Computed values

formula & symmetry & system & method & remark & result \\
\hline
Ge2PbSi & P-4m2 & As atom occupying a Ge lattice site, 1 out of 16 & DFT-PBEsol & - & density of states within about 0.4 eV of the Fermi level 0.172 states/eV per atom \\
N7NbTi6 & R-3m & - & DFT-PBE & - & density of states within about 0.4 eV of the Fermi level 0.434 states/eV per atom \\
ZrTiN2 & C2/m & - & DFT-PBE & - & density of states within about 0.4 eV of the Fermi level 0.410 states/eV per atom \\
NbWS2Se2 & P-6m2 & Bi substituting for W, 1 in 4 & DFT (LDA) & - & density of states within about 0.4 eV of the Fermi level 0.517 states/eV per atom \\
CuNiZn2 & Pmmm & - & DFT-r2SCAN & - & density of states within about 0.4 eV of the Fermi level 0.359 states/eV per atom \\
HfN2Ti & P4/mmm & - & DFT-PBE & - & density of states within about 0.4 eV of the Fermi level 0.422 states/eV per atom \\
AgFeGa4Se8 & C2 & - & DFT-PBE & - & density of states within about 0.4 eV of the Fermi level 0.357 states/eV per atom; spin polarisation near the Fermi level -4.48 %; largest spin moment on one atom 3.217 μB \\
D022 Ga3Ta & - & Al atom occupying a Ga lattice site (site 1 of 2), 1 out of 27 & DFT-PBEsol & - & density of states within about 0.4 eV of the Fermi level 0.234 states/eV per atom \\
As2Ni2Sr & I4/mmm & neutral As monovacancy, 25-atom simulation cell & DFT-PBE & - & density of states within about 0.4 eV of the Fermi level 0.598 states/eV per atom \\
CGeSi2 & P3m1 & P atom occupying a C lattice site (site 3 of 4), 1 out of 12 & DFT-PBE & - & density of states within about 0.4 eV of the Fermi level 0.194 states/eV per atom \\
Ge5S7Se3 & P3m1 & - & DFT (LDA) & doubtful & density of states within about 0.4 eV of the Fermi level 0.170 states/eV per atom \\
AlB2-type B2Ta & - & - & WC & - & density of states within about 0.4 eV of the Fermi level 0.326 states/eV per atom \\
MoS2Te2Ti & P-6m2 & - & PBE+D3(BJ) & - & density of states within about 0.4 eV of the Fermi level 0.608 states/eV per atom; spin polarisation near the Fermi level 10.96 %; shear modulus (Hill average) 25.77 GPa; Young's modulus (Hill average) 66.73 GPa; elastic constant C11 120.3 GPa; elastic constant C12 49.53 GPa \\
AgLi & R-3m & - & WC & - & density of states within about 0.4 eV of the Fermi level 0.287 states/eV per atom \\
Hf2TiIrSi4 & Pm & Zr substituting for Hf (site 1 of 2), 25% Zr & DFT-r2SCAN & - & density of states within about 0.4 eV of the Fermi level 0.437 states/eV per atom \\
Nb4AsP3 & C2 & neutral As vacancy, 32-atom cell & DFT-PBE & - & density of states within about 0.4 eV of the Fermi level 0.410 states/eV per atom \\
Bi2K & I41/amd & Sr atom occupying a K lattice site, doped with 25% strontium and biaxially strained by +3.6% in the (001) plane & DFT-PBE & doubtful & density of states within about 0.4 eV of the Fermi level 0.436 states/eV per atom \\
orthorhombic FeTe2 & - & As atom occupying a Te lattice site, 1 out of 16 & DFT-PBEsol & - & density of states within about 0.4 eV of the Fermi level 0.363 states/eV per atom \\
WTaSTe3 & Pm & - & WC & - & density of states within about 0.4 eV of the Fermi level 0.448 states/eV per atom \\
ScTe & P63/mmc & - & rSCAN & - & density of states within about 0.4 eV of the Fermi level 0.664 states/eV per atom \\
RuNi2AgAl4 & P4/mmm & - & DFT (LDA) & - & density of states within about 0.4 eV of the Fermi level 0.442 states/eV per atom \\
NbTe4W & P-6m2 & neutral Te monovacancy (next to 3 Nb), 24-atom simulation cell & DFT-PBEsol & - & density of states within about 0.4 eV of the Fermi level 0.271 states/eV per atom \\
MoN & P31c & O substituting for N (site 2 of 2), 1 in 16 & DFT-PBE & - & density of states within about 0.4 eV of the Fermi level 0.370 states/eV per atom \\
GaIr4Sr2Zr2 & C2/m & - & DFT-r2SCAN & - & density of states within about 0.4 eV of the Fermi level 0.555 states/eV per atom \\
ScLiSn & F-43m & neutral Sn-on-Sc antisite, 24-atom cell & DFT-PBEsol & - & density of states within about 0.4 eV of the Fermi level 0.290 states/eV per atom \\
WN & P63mc & - & optB88-vdW & - & density of states within about 0.4 eV of the Fermi level 0.659 states/eV per atom \\
Ni2PdSi8Ti5 & Pm & - & DFT-PBE & - & density of states within about 0.4 eV of the Fermi level 0.480 states/eV per atom; energy of mixing from Ti5Pd3Si8 and Ti5Ni3Si8 in the Pm structure 27.05 meV/atom \\
BeTa3Ga & Cmmm & - & WC & - & density of states within about 0.4 eV of the Fermi level 0.517 states/eV per atom \\
Ni12PdPt2 & C2/m & - & DFT-r2SCAN & doubtful: the cells may be in different spin or electronic states, so their differences needn't come from the stated change & density of states within about 0.4 eV of the Fermi level 1.035 states/eV per atom; spin polarisation near the Fermi level -68.88 %; largest spin moment on one atom 0.887 μB \\
C6Mo3NbW2 & P3m1 & B atom occupying a C lattice site (site 2 of 6), 16.7% B doping & DFT-r2SCAN & - & density of states within about 0.4 eV of the Fermi level 0.344 states/eV per atom \\
HfTa2C3 & Immm & - & DFT-PBEsol & - & density of states within about 0.4 eV of the Fermi level 0.275 states/eV per atom \\
RbLaSi4 & C2221 & - & DFT-PBEsol & - & density of states within about 0.4 eV of the Fermi level 0.280 states/eV per atom \\